[r2SCANh] stannite Cu2HgGeS4 (space group I-42m): energy of formation = -0.41 eV per atom